Within MACE-MPA-0 (machine-learned potential), hexagonal Ga3AlB2P6 [P-6m2, #187] (remark: doubtful: it includes the strain energy of another functional's geometry) is found to have a ΔH_f of 0.23 eV per atom. Within WC, tetragonal Hg5Se4Te [I-4m2, #119] (remark: doubtful: it includes the strain energy of another functional's geometry) is found to have a ΔH_f of -0.15 eV per atom. Sn3PbTe4 [Pm-3m] was studied in SevenNet-0 (machine-learned potential), where its ΔH_f equals -0.35 eV per atom. Within r2SCAN, trigonal PbSi2C2Sn [P3m1, #156] (remark: doubtful: it includes the strain energy of another functional's geometry) is found to have a ΔH_f of 0.04 eV per atom. Within PBEsol, orthorhombic TiAl3 [Pmm2, #25] is found to have a ΔH_f of -0.25 eV per atom. In experiments on TiAl3 (γ, I4/mmm), the formation enthalpy is -142.3 kJ/mol. Al4Se3S [P3m1] was studied in PET-OMAD-S+D3(BJ) (machine-learned potential), where its ΔH_f equals -0.66 eV per atom. trirutile Cr2WO6 (FM state) was studied in r2SCAN (remark: doubtful: it includes the strain energy of another functional's geometry), where its ΔH_f equals -2.40 eV per atom. Within LDA, Ti2AlC MAX phase [P63/mmc] (remark: doubtful: it includes the strain energy of another functional's geometry) is found to have a ΔH_f of -0.76 eV per atom. Within PBE+D3(BJ), NbSnTe4 [P-3m1] is found to have a ΔH_f of -0.21 eV per atom. rhombohedral LiDy4MnCd2 [R-3m, #166] was studied in PBEsol, where its ΔH_f equals -0.07 eV per atom. Within PBEsol, monoclinic Mn2ZnS3 [C2/m, #12] (C2/m ordered phase) (remark: not the ground state) is found to have a ΔH_f of -0.47 eV per atom. monoclinic SnPt3S4Se4 [P2/m, #10] was studied in r2SCAN (remark: doubtful: it includes the strain energy of another functional's geometry), where its ΔH_f equals -0.41 eV per atom. orthorhombic Pb5Ge2Si5 [Pmm2, #25] was studied in PBEsol, where its ΔH_f equals 0.36 eV per atom. orthorhombic Ga4InN5 [Immm, #71] was studied in PET-OMat-S (machine-learned potential), where its ΔH_f equals 0.06 eV per atom. cubic LiAg2Ge [Fm-3m, #225] was studied in PW91, where its ΔH_f equals -0.17 eV per atom. Within r2SCAN, monoclinic SnZr2O6 [C2, #5] (remark: doubtful: it includes the strain energy of another functional's geometry) is found to have a ΔH_f of -2.76 eV per atom.